DFT results

Calculations on Zr5GaGe3 in P63/mcm, no. 193 with r²SCAN yield a volume of 19.0 Å³/atom.